r²SCAN+rVV10 predicts that the removal of one surface atom as InCl3(g) on InP(110) surface carrying 8.2 adsorbed chlorine atoms per nm², with no adsorbates beforehand (1.47 nm² cell) (remark: not checked against measurements; a rebuilt layer, which a real surface needn't reach; an upper bound) has a removal energy (at the easiest site found, with any ligands taken from the surface) of 2.57 eV.
HSE06//r²SCAN+rVV10 gives the removal of one surface atom as HfF4(g) on initially bare m-HfO₂(-111) after substitution of 1.5 O/nm² by 2 F per O removed (1.31 nm² cell) (remark: not checked against measurements; an upper bound) a removal energy (at the easiest site found, with any ligands taken from the surface) of 6.85 eV.
HSE06//r²SCAN+rVV10 predicts that the removal of one surface atom as GaCl3(g) on HCl/GaN(10-10) (6.1 molecules nm⁻² adsorbed on the clean surface) (0.99 nm² cell) (remark: not checked against measurements; an upper bound) has a removal energy (at the easiest site found, with any ligands taken from the surface) of 5.20 eV.
rev-vdW-DF2//r²SCAN+rVV10 predicts that the removal of one surface atom as TiBr4(g) on a-TiO₂(101) (a = anatase), initially bare, with 3.4 O per nm² each replaced by 2 Br (1.16 nm² cell) (remark: not checked against measurements; an upper bound) has a removal energy (at the easiest site found, with any ligands taken from the surface) of 2.22 eV.
RPBE//r²SCAN+rVV10 gives the removal of one surface atom as Ru(g) on S-covered Ru(0001) at a coverage of 7.9 S atoms/nm², starting from the clean surface (0.76 nm² cell) (remark: not checked against measurements; an upper bound) a removal energy (at the easiest site found, with any ligands taken from the surface) of 7.08 eV.
r²SCAN+rVV10 predicts that the removal of one surface atom as SiF3(g) on Si(100)-(2×1), with one H on each dimer atom, after adsorbing 3.4 HF per nm² (1.18 nm² cell) (remark: not checked against measurements; a rebuilt layer, which a real surface needn't reach; an upper bound) has a removal energy (at the easiest site found, with any ligands taken from the surface) of 3.13 eV.
RPBE//r²SCAN+rVV10 predicts that the removal of one surface atom as H2O(g) on silanol-terminated alpha-cristobalite SiO₂ (101) surface (4.9 single OH/nm²) after a HF uptake of 0.6 molecules/nm² (1.63 nm² cell) (remark: not checked against measurements; an upper bound) has a removal energy (at the easiest site found, with any ligands taken from the surface) of 0.36 eV.
rev-vdW-DF2//r²SCAN+rVV10 predicts that the removal of one surface atom as GeF(g) on bare buckled-dimer Ge(100), p(2×2) cell, following fluorine adsorption to 3.1 × 10¹⁴ cm⁻² (1.28 nm² cell) (remark: not checked against measurements; an upper bound) has a removal energy (at the easiest site found, with any ligands taken from the surface) of 3.37 eV.